{"compound": "BaFeP (1 0 0) surface", "space_group": "P4/nmm, No. 129", "system": "film thickness 5.7 Å", "method": "r2SCAN meta-GGA", "mean distance to the nearest neighbour [Å]": 2.566, "distance between the film's outermost nuclei [Å]": 4.568, "shortest distance between two atoms [Å]": 2.247}
{"compound": "K3Sb2", "space_group": "C2/c", "system": "(110) surface, 12.9 Å film", "method": "r2SCAN meta-GGA", "mean distance to the nearest neighbour [Å]": 3.242, "distance between the film's outermost nuclei [Å]": 10.88, "shortest distance between two atoms [Å]": 2.764}
{"compound": "AgPtScZn (1 1 0) surface", "space_group": "F-43m, No. 216", "system": "film thickness 6.8 Å", "method": "r2SCAN meta-GGA", "mean distance to the nearest neighbour [Å]": 2.660, "distance between the film's outermost nuclei [Å]": 5.386, "shortest distance between two atoms [Å]": 2.600}
{"compound": "Au3Ag7", "space_group": "C2/m", "system": "(001) surface, 14.3 Å film", "method": "DFT (PBEsol)", "mean distance to the nearest neighbour [Å]": 2.814, "distance between the film's outermost nuclei [Å]": 12.80, "shortest distance between two atoms [Å]": 2.773}
{"compound": "As2AuPdSr", "system": "film with its surfaces parallel to the (100) planes, around 9 Å in thickness, indices relative to the ordered structure's axes, outermost Au exchanged for Ag", "method": "DFT (PBEsol)", "mean distance to the nearest neighbour [Å]": 2.645, "height between the outermost atoms [Å]": 6.869, "distance from a replaced site to the nearest atom of the rest of the film [Å]": 2.598}
{"compound": "UB2C", "space_group": "Pmma", "system": "(001) surface, 4.1 Å film", "method": "r2SCAN meta-GGA", "mean distance to the nearest neighbour [Å]": 1.713, "distance between the film's outermost nuclei [Å]": 2.597, "shortest distance between two atoms [Å]": 1.470}
{"compound": "NbRuP", "space_group": "Pnma", "system": "(010) surface, 3.7 Å film", "method": "r2SCAN meta-GGA", "mean distance to the nearest neighbour [Å]": 2.432, "distance between the film's outermost nuclei [Å]": 2.432, "shortest distance between two atoms [Å]": 2.405}
{"compound": "Ag2Pd5Sc", "system": "film with its surfaces parallel to the (100) planes, ~8 Å thick ({110} of the parent tetragonal lattice), outermost Ag replaced by Zn", "method": "DFT (PBEsol)", "mean distance to the nearest neighbour [Å]": 2.685, "height between the outermost atoms [Å]": 5.890, "distance from a replaced site to the nearest atom of the rest of the film [Å]": 2.678}
{"compound": "CeOs2Si2 (1 0 0) surface", "space_group": "I4/mmm, No. 139", "system": "film thickness 6.2 Å", "method": "r2SCAN meta-GGA", "mean distance to the nearest neighbour [Å]": 2.520, "distance between the film's outermost nuclei [Å]": 4.258, "shortest distance between two atoms [Å]": 2.330}
{"compound": "C3HfMoTa2 (11-20) surface", "space_group": "R3m, No. 160", "system": "film thickness 6.2 Å", "method": "r2SCAN meta-GGA", "mean distance to the nearest neighbour [Å]": 2.076, "distance between the film's outermost nuclei [Å]": 4.669, "shortest distance between two atoms [Å]": 1.970}
{"compound": "Al2GeTe (1 1 0) surface", "space_group": "I-42d, No. 122", "system": "film thickness 6.3 Å", "method": "HSE06 hybrid DFT", "mean distance to the nearest neighbour [Å]": 2.521, "distance between the film's outermost nuclei [Å]": 5.259, "shortest distance between two atoms [Å]": 2.441}
{"compound": "CuIn4Pd (1 0 0) surface", "space_group": "I422, No. 97", "system": "film thickness 9.9 Å", "method": "r2SCAN meta-GGA", "mean distance to the nearest neighbour [Å]": 2.714, "distance between the film's outermost nuclei [Å]": 8.533, "shortest distance between two atoms [Å]": 2.702}
{"compound": "Ba2Ag2AsSb", "space_group": "P-6m2", "system": "(11-20) surface, 9.4 Å film", "method": "r2SCAN meta-GGA", "mean distance to the nearest neighbour [Å]": 2.852, "distance between the film's outermost nuclei [Å]": 7.529, "shortest distance between two atoms [Å]": 2.566}
{"compound": "Hf3NSi", "system": "film with its surfaces parallel to the (110) planes, around 10 Å in thickness, indices relative to the ordered structure's axes, outermost Hf exchanged for Ti", "method": "DFT (PBEsol)", "mean distance to the nearest neighbour [Å]": 2.218, "height between the outermost atoms [Å]": 8.245, "distance from a replaced site to the nearest atom of the rest of the film [Å]": 1.955}
{"compound": "tin sesquiselenide (Sn2Se3)", "space_group": "R-3c, No. 167", "system": "(10-11) slab, film thickness 8.7 Å", "method": "r2SCAN meta-GGA", "mean distance to the nearest neighbour [Å]": 2.647, "distance between the film's outermost nuclei [Å]": 7.862, "shortest distance between two atoms [Å]": 2.555}
{"compound": "AsBi3Te3 (0 1 0) surface", "space_group": "P2_1/m, No. 11", "system": "film thickness 4.3 Å", "method": "DFT (PBEsol)", "mean distance to the nearest neighbour [Å]": 2.811, "distance between the film's outermost nuclei [Å]": 3.001, "shortest distance between two atoms [Å]": 2.736}